First-principles data

vdW-DF3-opt2 run on ordered GaP₀.₅As₀.₅ (#123) finished: formation energy from the elements = -0.02 eV/atom
DFT-r2SCAN run on HfAl₂PbO₆ (#38) finished: formation energy from the elements = -2.98 eV/atom
revTPSS run on TiZrGe₂Se₂ (#99) finished: formation energy from the elements = -1.05 eV/atom
rVV10 run on SnWSSe3 (Pm) finished: formation energy from the elements = -0.33 eV/atom
DFT-PBEsol run on ZrHfSbAs (#164) finished: formation energy from the elements = -0.95 eV/atom
PET-OMAD-S (machine-learned potential) run on Cs₂GeI₄ (#139) finished: formation energy from the elements = -1.19 eV/atom
MACE-MPA-0 (machine-learned potential) run on PtTe2 (P63/mmc) (remark: doubtful: it includes the strain energy of another functional's geometry) finished: formation energy from the elements = -0.14 eV/atom; vs experimental value: PtTe2 (P-3m1): formation enthalpy -14 kcal/mol (298 K)
DFT-r2SCAN run on Zr2Mo2C3 (R-3m) finished: formation energy from the elements = -0.32 eV/atom